According to LDA, trigonal Sn$_2$K$_2$AsSb (space group P3m1) (+2% uniaxial deformation along [1$\bar{1}$00]) (remark: doubtful: the gap is so narrow that the bands may be inverted) has a harmonic average of the effective mass of holes over crystal directions of 0.298 m0. According to PBEsol, rhombohedral Hf$_3$Si$_3$N$_8$ (space group R3) (shear strain of +2.25% between the [0001] and [1$\bar{1}$00] directions) has a harmonic average of the effective mass of holes over crystal directions of 1.546 m0, an elastic strain energy of 1.304 meV atom⁻¹ and a τ$_{shear}$ of 1.608 GPa. At the r2SCAN level, MgCdZn2S4 (space group Amm2) (+3.6% biaxial strain in the (010) plane, other dimensions held) shows a harmonic average of the effective mass of holes over crystal directions of 0.481 m0, an elastic strain energy of 25.23 meV atom⁻¹ and an average in-plane normal stress (+ tensile, − compressive) of 5.003 GPa. According to PBE, trigonal Zn$_3$Cd$_2$MgO$_6$ (space group P3m1) (biaxially strained by -1% in the (0001) plane) (remark: doubtful: the gap is so narrow that the bands may be inverted) has a harmonic average of the effective mass of holes over crystal directions of 0.493 m0.